Calculations on the band of the antisymmetric C-H stretch of CH3 bonded to N (the 4th highest in wavenumber of 4 such; 4 modes per cell) at the reacting site after the step Hf(NEtMe)4 → Hf(NEtMe)3* + NEtMe* on bare α-quartz SiO2(0001), closed by siloxane bridges (1.4 nm² cell) with r2SCAN+rVV10 (remark: not checked against measurements; the product may have lower forms) yield an infrared intensity (per cell, field normal to the surface) of 54 km/mol.
With r2SCAN+rVV10, we obtain for the band of the antisymmetric C-H stretch of CH3 bonded to Si (18 modes per cell) on Si(111) with each topmost Si atom capped by a single CH$_{3}$ group (A$_{cell}$ = 1.2 nm²) (remark: not checked against measurements; this method's intensities are noisy on Si and Ge, and weak ones by twofold or more) an infrared intensity (per cell, field normal to the surface) of 1.5 km/mol.
Calculations on the band of the Si-N stretch of NH2 bonded to Hf and Si (mixed with the motion of the slab's own bonds; 4 modes per cell) at the reacting site after the step N-HfCl3* + NH3 → N-HfCl2(NH2)* + HCl (earlier: HfCl4 binds at N-H and loses Cl as HCl) on β-Si$_{3}$N$_{4}$(0001) with NH$_{2}$ and NH coverages of 6.0 and 6.0 nm⁻² (A$_{cell}$ = 1.5 nm²) with rev-vdW-DF2 (remark: not checked against measurements; the product may have lower forms; less sure, as it couples to atoms that were held) yield an infrared intensity (per cell, field normal to the surface) of 67 km/mol.
With rev-vdW-DF2, we obtain for the band of the rock of AsH2 bonded to Ge (mixed with the wag of AsH2 bonded to Ge; one mode per cell) at the reacting site after the step AsH3(g) → AsH2* + H* (at two bonded surface atoms (bare Ge and bare Ge)) on H/Ge(110) (H-capped everywhere but the reacting site) (A$_{cell}$ = 1.4 nm²) (remark: not checked against measurements; the product may have lower forms) an infrared intensity (per cell, field normal to the surface) of 0.1 km/mol.
Calculations on the band of the Mo-Cl stretch of Cl bonded to Mo (2 modes per cell) at the reacting site after the step O-H* + MoCl5 → O-MoCl4* + HCl on hydroxylated α-Al$_{2}$O$_{3}$(0001) with a bridging OH density of 15.3 nm⁻² (A$_{cell}$ = 1.4 nm²) with GGA-PBEsol (remark: not checked against measurements; the product may have lower forms; less sure, as it couples to atoms that were held) yield an infrared intensity (per cell, field normal to the surface) of 13 km/mol.
Calculations on the band of the torsion of SH bonded to Zn (mixed with the torsion of SH2 bonded to Zn; the lower in wavenumber of 2 such; one mode per cell) on zinc-blende ZnS(110), with one H2S for each top Zn, a third of them split into SH and H (1.2 nm² cell) with GGA-PBEsol (remark: not checked against measurements) yield an infrared intensity (per cell, field normal to the surface) of 0.0 km/mol.
With r2SCAN+rVV10, we obtain for the band of the O-H stretch of hydrogen-bonded OH bonded to two Hf (one mode per cell) at the reacting site after the step O-H* + HfBr4 → O-HfBr3* + HBr on hydroxylated ($\bar{1}$11) surface of monoclinic HfO$_{2}$ with 2.3 terminal OH/nm² and 2.3 bridging OH/nm² (A$_{cell}$ = 1.3 nm²) (remark: not checked against measurements; the product may have lower forms) an infrared intensity (per cell, field normal to the surface) of 25 km/mol.
With GGA-PBEsol, we obtain for the band of the Al-N stretch of NH2 bonded to Al (mixed with the motion of the slab's own bonds; the higher in wavenumber of 2 such; one mode per cell) on AlN(0001) with 0.75 ML NH$_{2}$ and 0.25 ML NH$_{3}$ on the top-layer Al atoms (A$_{cell}$ = 1.0 nm²) (remark: not checked against measurements; the slab has an unscreened polarization field; less sure, as it couples to atoms that were held) an infrared intensity (per cell, field normal to the surface) of 200 km/mol.
Calculations on the band of the C-C stretch of CH bonded to two C (mixed with the bend of CH bonded to two C; the 3rd highest in wavenumber of 3 such; one mode per cell) at the reacting site after the step aniline → NHPh* + H* (aniline dissociates at a bond to H) on clean Cu(111) (A$_{cell}$ = 0.9 nm²) with GGA-PBEsol (remark: not checked against measurements; the product may have lower forms) yield an infrared intensity (per cell, field normal to the surface) of 0.4 km/mol.